DFT results

Lu4Hf3Se12 in C2/m, element: Se by r2SCAN+D4 -> surface selenium vacancy formation energy 4.07 eV